Calculated properties

clean Rh(111) surface, band of the up-and-down vibration of H bonded to three Rh (one mode per cell) at the reacting site after the step H2O → OH* + H* (H2O dissociates at a bond to H), cell area 1.0 nm² / rev-vdW-DF2 (remark: such values missed their lab check in r2SCAN+rVV10; the product may have lower forms) / harmonic vibrational frequency: 1116 1/cm
Si(100)-(2×1)-H phase with all dimers doubly occupied as H–Si–Si–H, band of the umbrella of CH3 bonded to N (2 modes per cell) at the reacting site after the step Si-H* + Mo(NtBu)2(NMe2)2 → Si-Mo(NtBu)2(NMe2)* + HNMe2, cell area 1.2 nm² / PBEsol (remark: not checked against measurements; the product may have lower forms; rough, from few k-points) / infrared intensity per cell, sum of the two in-plane polarizations: 9.3 km/mol
reaction Al(CH3)2Cl* + RuCl4* → Al(CH3)2Cl2* + RuCl3* on the Al/Ru-terminated RuAl(110) surface / harmonic transition-state theory on rev-vdW-DF2 (remark: this method missed its lab check on barriers; a bond is so stretched that an adsorbate may be little more than its pieces; close to its periodic image, so may depend on the cell's size; only an estimate, as no saddle converged; further bonds break past the saddle) / log10 of the site-normalized backward rate constant in s⁻¹ at unit coverages, 300 °C: 4.5
borophosphosilicate glass with three B and two P to 14 Si (modelled as Si28B6P4O75), reaction B-O + HBr → B-Br + H-O of one molecule with one B-O bond, at one 1.38 Å bond picked as typical, with the attacked B bonded to 3 O, and the leaving O to 1 B and 1 P at an angle of 142° to the bond / r2SCAN+rVV10 (remark: this method missed its lab check on reaction energies; the glass is a bond-switching model) / reaction free energy ΔG (T = 25 °C, p = 1 bar for each gas): 1.42 eV / reaction free energy ΔG (T = 400 °C, p = 1 bar for each gas): 2.01 eV / reaction free energy ΔG (T = 900 °C, p = 1 bar for each gas): 2.76 eV
bare, unpassivated (10-10) AlN, F atom (bonded to Al of the surface; the lower in binding energy of 2 such) of reacted MoF6 (split into F4Mo (on Al and N) and 2 × F (on Al)), surface coverage 1.08 nm⁻² / PBEsol ΔSCF on r2SCAN+rVV10 geometries (remark: its lab check passed, but had no case like this; other products may be lower) / F 1s core ionization energy (relative to the vacuum level of the surface with no adsorbate, calibrated using one experimental peak): 688.51 eV
alpha-Al$_{2}$O$_{3}$ (R-3c), $\mathrm{Si_{Al}}$–$\mathrm{Zn_{Al}}$ complex, defect charge of 0 / r2SCAN / mean Bader charge per atom for 3 O atoms lying 1.5 Å from the defect center: -1.64 e / mean Bader charge per atom for 3 O atoms lying 2.7 Å from the defect center: -1.59 e / mean Bader charge per atom for 2 Al atoms lying 2.8 Å from the defect center: 2.53 e / mean Bader charge per atom for 3 O atoms lying 2.8 Å from the defect center: -1.67 e / mean Bader charge per atom for 3 Al atoms lying 3.0 Å from the defect center: 2.52 e / mean Bader charge per atom for 2 O atoms lying 4.6 Å from the defect center: -1.68 e
solid PdCl$_{2}$ (Pnnm), etch reaction PdCl2(s) + 2 CH3OH(g) → Pd(OCH3)2(g) + 2 HCl(g) / r2SCAN+rVV10 / overall ΔE per removed atom: 4.20 eV
model 3 of an H-containing O vacancy near the interface of SiO$_{2}$ on Si(001), depth in Si = 0.3 Å, relative to interface 1 / TASK (remark: one site in one model; shallow levels aren't counted) / stable defect charge at E$_{F}$ − E$_{V}$ = 0, with E$_{V}$ that of Si: 1 e / thermodynamically stable charge state for E$_{F}$ at the Si CBM: -1 e
GaAs(110) + 1.5 H/nm² (adsorbed on the bare surface), 1.35 nm² surface cell / r2SCAN+rVV10 / avg. Bader partial charge, added H on 1 Ga: -0.35 e / d(H-Ga), mean for added H bonded to 1 Ga: 1.552 Å
BSG (Si$_{30}$B$_{8}$O$_{72}$, B:Si = 4:15), reaction B-O + H2 → B-H + H-O of one molecule with one B-O bond, one site picked for a low-lying product, d(B–O) = 1.38 Å, ∠B–O–B = 130°, attacked B bound to 3 O, leaving O to 2 B / rev-vdW-DF2 on r2SCAN+rVV10 geometries (remark: the same calculation in r2SCAN+rVV10 missed its lab check on reaction energies; the glass is a bond-switching model) / net reaction energy E$_{rxn}$ (reference: molecule in vacuum and empty glass matrix, negative values favorable): 0.36 eV
CoCl$_{2}$* → CoCl* + Cl* on Co/Si-terminated CoSi(100) with 8.5 Cl/nm² preadsorbed, surface cell area 1.17 nm² / harmonic transition-state theory on RPBE//rev-vdW-DF2 (remark: the barrier may be too high, as the path starts above the reactants' lowest state; the surface itself rearranges; the layer rearranges into a higher form than its reference, and a lower one may exist; any barrier to entering the layer is left out; only an estimate, as no saddle converged) / log10 of the reactive sticking probability at 300 °C, assuming no blocking by the layer: -26.7
clean (010)-oriented NiSi surface (Pnma convention, b shorter than a and c), C atom (bonded to H and 2 C; one of 2 alike) of adsorbed MgCp2 (with a ligand detached from its metal), surface coverage 0.89 nm⁻² / r2SCAN ΔSCF on r2SCAN+rVV10 geometries (remark: not checked against measurements; the thin slab distorts; the surface is metastable, as it has a lower form; partly dissociated, with a bond stretched by over 18%; at best metastable, as a reacted form is lower) / core-level C 1s binding-energy shift (relative to C bonded to H, 2 C and Mg in gaseous MgCp2, after adding the adsorbate-free surface's work function): -0.85 eV / initial-state part of the C 1s shift (relative to C bonded to H, 2 C and Mg in gaseous MgCp2, after adding the adsorbate-free surface's work function): 1.57 eV / final-state (screening) part of the C 1s shift (relative to C bonded to H, 2 C and Mg in gaseous MgCp2, after adding the adsorbate-free surface's work function): -2.42 eV
gaseous NiCp(NO) / r2SCAN-D4//PBE0-D3(BJ) (remark: the program warned about an electronic state) / energy of the triplet relative to the broken-symmetry singlet: 136.4 kJ/mol
amorphous oxide of Ga and Zn in the atomic ratio 1:1, O atom (bonded to 2 Ga and 1 Zn; 2.85 Å from the defect) at interstitial H (charge -1; as H on metal; nearest metals Zn at 1.7 Å, Zn at 1.7 Å, Zn at 3.2 Å, Ga at 3.3 Å and Ga at 3.3 Å) / HSE06 on r2SCAN geometries (remark: such values missed their lab check; a learned potential made the glass; usually not the lowest form at this charge) / ¹⁷O quadrupolar coupling constant C_Q: 5.88 MHz
decomposition of chemisorbed or physisorbed SiH$_{2}$Cl$_{2}$ to surface-bound SiH$_{2}$Cl and Cl on Co/Si-terminated CoSi$_{2}$(110) / harmonic transition-state theory on optB88-vdW//rev-vdW-DF2 (remark: the same calculation in rev-vdW-DF2 missed its lab check on barriers; it probably has a faster way to split) / 200 °C forward rate constant, log10(k/s⁻¹): 7.1 / 300 °C forward rate constant, log10(k/s⁻¹): 7.9 / 400 °C forward rate constant, log10(k/s⁻¹): 8.5 / log10 of the site-normalized backward rate constant in s⁻¹ at unit coverages, 300 °C: 1.6 / log10 of the reaction probability per gas-surface collision at 300 °C: -4.0
amorphous In-Ga-Zn-O (In:Ga:Zn = 1:3:6), O atom (bonded to 2 Ga and 1 Zn; 2.63 Å from the defect) at an O vacancy holding one H (charge -1; as H on metal; the missing O was bonded to 1 Ga and 3 Zn; nearest metals Zn at 1.5 Å, Ga at 1.7 Å, Zn at 2.0 Å, Zn at 2.3 Å and Ga at 3.5 Å) / r2SCAN (remark: not checked against measurements; a learned potential made the glass; metals trap two of the electrons, and in HSE06 such forms are almost never as stable as charge +1; without the cell's charged background, about 0.2 eV higher per unit of positive charge; with the core hole its sign may differ) / initial-state O 1s core-level binding energy shift relative to the O average in the defect-free film: 0.16 eV / initial-state ΔBE(O 1s) vs. the same atom without the defect: -0.14 eV
product complex of the gas-phase ligand exchange Ti(N(CH3)2)2Cl2 + Al(CH3)3 → Ti(N(CH3)2)2(CH3)Cl + Al(CH3)2Cl, S = 0 / PW6B95-D3(BJ)//ωB97X-D3(BJ) (remark: not checked against measurements) / relative enthalpy at 298 K (vs. separated reactants): -100.1 kJ/mol
monoclinic ZrO$_{2}$, $\mathrm{O_{i}}$, M$_{tot}$ = 0 μ_B at q = +2, M$_{tot}$ = 1 μ_B at q = +1 / HISS (remark: one charge is never the lowest (negative U); this method missed its lab check) / E(2+/+) - E$_{VBM}$: 1.55 eV / E$_{CBM}$ - E(2+/+): 4.59 eV
zirconium-doped GaAs (F-43m) with a dopant concentration of 3.4×10²⁰ atoms/cm³ (1.56% of the gallium replaced), periodic dopants in charge state q = 0, undoped lattice parameters from r2SCAN, w/o SOC / LAK on r2SCAN geometries (remark: not checked against measurements) / L-valley offset from the conduction band edge in the undoped material: 0.271 eV / change in L-valley energy upon doping, measured from the conduction band edge: -0.008 eV
TiB$_{2}$ (P6/mmm), Ge diffusion via vacancies, replacing titanium, with a titanium-site vacancy as its partner / r2SCAN / q$_{Bader}$(Ge) at the transition state: 0.47 e / Ge magnetic moment at the saddle point: 0 μ_B / relaxation volume ΔV$_{rel}$ at the transition state: 7.8 Å³ / closest Ge-B contact in the saddle-point configuration: 2.19 Å / closest Ge-Ti contact in the saddle-point configuration: 2.41 Å
amorphous In-Ga-Zn-O (In:Ga:Zn = 4:1:1), O vacancy holding two H (charge +2) / r2SCAN (remark: not checked against measurements; a learned potential made the glass; with the core hole its sign may differ; some sites aren't minima in HSE06; some sites include a lasting rearrangement of the glass) / initial-state O 1s ΔBE scatter (1σ) among 7 sites, each averaged over O within 4 Å of the defect excluding hydroxyl O, relative to the same atoms without the defect: 0.06 eV
vacant O site near the boundary between Al$_{2}$SiO$_{5}$ and GaN(0001), 0.8 Å into the amorphous Al2SiO5 from interface 1, the Ga face, (0001), of GaN against Al2SiO5, total charge +2, reaction: H in the O vacancy + H on a nearby anion → the vacancy + H2 / r2SCAN + harmonic transition-state theory (remark: one path at one site in one model; the reactants have a lower arrangement; only H's modes are counted; no tunnelling; not checked against measurements) / forward kinetic isotope effect, k$_{H}$/k$_{D}$, at 125 °C: 3.7 / forward kinetic isotope effect, k$_{H}$/k$_{D}$, at 400 °C: 2.2
amorphous In-Ga-Zn oxide (In:Ga:Zn = 1:1:4), Zn atom (bonded to 4 O at 1.92 to 2.14 Å), defect-free, quenched sample 6 / r2SCAN with semicore states (remark: such values missed their lab check; a learned potential made the glass) / nuclear quadrupole coupling constant C_Q of ⁶⁷Zn: 22.1 MHz
reactant-side complex (gas-phase oxidative addition, Ru(CH$_{2}$CHCH$_{2}$)$_{2}$ + SiH$_{2}$Cl$_{2}$ → Ru(CH$_{2}$CHCH$_{2}$)$_{2}$(SiH$_{2}$Cl)Cl), S = 0 / PW6B95-D3(BJ)//ωB97X-D3(BJ) (remark: not checked against measurements) / relative enthalpy at 298 K (vs. separated reactants): -161.3 kJ/mol
missing arsenic atom near the interface of Al$_{0.25}$Ga$_{0.75}$As coherently grown on GaAs(001), 3.5-Å depth into GaAs relative to interface 1, bonded to 4 Ga atoms / HSE06 (remark: one site in one model; the defect moves or rebonds away from this site; this method missed its lab check) / A$_{iso}$(69Ga) of the atom with the highest spin population, q = -2: -153.0 MHz
hexagonal La$_{2}$O$_{3}$(0001) hydroxylated to 10.0 OH groups/nm², surface O atom (bonded to 2 H and 2 La; donating an H bond to Cl, donating an H bond to O; 0.2 Å above the adsorbate-free surface's top heavy atom) beside intact adsorbed HfCl4, surface coverage 0.83 nm⁻² / r2SCAN on r2SCAN+rVV10 geometries (remark: one of several forms of this termination; the surface is metastable, as it has a lower form; a bond of the surface opens; a little less sure, as it converged slowly) / net Bader charge of the core-ionized oxygen atom, core-hole charge included: -0.86 e
hydroxylated anatase TiO$_{2}$(001) (4.7 terminal OH nm⁻²), reaction O-H* + TiI4 → O-TiI3* + HI (first ligand exchange), 1.28 nm² surface cell / RPBE//r2SCAN+rVV10 (remark: not checked against measurements; other bonds change too) / adsorption energy before reaction (negative if bound): 0.48 eV
N2TaTi (I41/amd), Ag at the N position, ordered alloy / RPBE on r2SCAN geometries (remark: not checked against measurements) / solution energy of Ag relative to bulk Ag and N$_{2}$: 7.40 eV
amorphous In-Ga-Zn oxide (In:Ga:Zn = 3:1:2), O atom (bonded to 2 In, 1 Ga and 1 Zn; 3.33 Å from the defect) at interstitial H (charge +1; as a hydroxyl; nearest metals Zn at 2.4 Å, In at 2.5 Å, Zn at 2.7 Å, In at 2.8 Å and Ga at 2.8 Å) / LAK on r2SCAN geometries (remark: such values missed their lab check; a learned potential made the glass; the sign means little, as η is near 1) / ¹⁷O quadrupolar coupling constant C_Q: -1.00 MHz
α-cristobalite SiO2(101) with 4.9 single silanols per nm², band of the O-H stretch of weakly hydrogen-bonded OH bonded to Si (the lower in wavenumber of 2 such; one mode per cell) at the reacting site before the step Al-O-H* + HfCl4 → Al-O-HfCl3* + HCl (earlier: AlMe3 monomer binds at O-H and loses Me as CH4, then H2O replaces the grafted group's Me with OH, releasing CH4 (twice)), 1.6 nm² cell / PBEsol (remark: such values missed their lab check in r2SCAN+rVV10) / harmonic vibrational frequency: 3492 1/cm
Si$_{2}$CN$_{4}$ (Aea2), $\mathrm{W_{C}}$ / G0W0 from r2SCAN + r2SCAN relaxation energies (remark: spin-orbit coupling matters here, and is left out; less sure for a partly filled d or f shell; the host's gap may be too narrow; not converged with the cell's size; not checked against measurements) / E(2+/+) - E$_{VBM}$: 2.36 eV / E(+/0) - E$_{VBM}$: 2.96 eV / E(0/-) - E$_{VBM}$: 3.65 eV / E(-/2-) - E$_{VBM}$: 4.47 eV
clean Ir(111) surface, N atom (bonded to C and W) of intact adsorbed W(NtBu)2(NMe2)2, surface coverage 0.63 nm⁻² / PBEsol ΔSCF on r2SCAN+rVV10 geometries (remark: its lab check passed, but had no case like this; a charge-transfer final state, so the main line may lie higher) / N 1s BE (vs. E$_{F}$, one-point calibration to experiment): 396.90 eV